Calculations on Al4SbAs3 [P-43m] (-3% uniaxial strain along [001]) with PBEsol+D3(BJ) yield a harmonic mean of the directional hole effective masses of 0.202 m₀, an energy relative to the unstrained structure of 4.192 meV per atom and a uniaxial tensile stress (negative in compression) of -1.792 GPa.

Calculations on HfO2 [P42/nmc] (-1.2% uniaxial strain along [001]) with HSE06@PBE yield a theoretical VBM–CBM gap of 6.40 eV. Measurements on unstrained HfO2 (phase not stated) find a band gap of 5.68 eV (approximate value).